DFT results

LAK on r2SCAN geometries predicts that an O atom (bonded to 2 In and 2 Zn at 1.93 to 2.37 Å) in reduced-density amorphous InGaZnO$_{4}$ (ρ = 5.53 g cm⁻³) (quenched sample no. 5, free of defects) (remark: such values missed their lab check; a learned potential made the glass) has a quadrupole coupling C_Q of ¹⁷O of 2.84 MHz.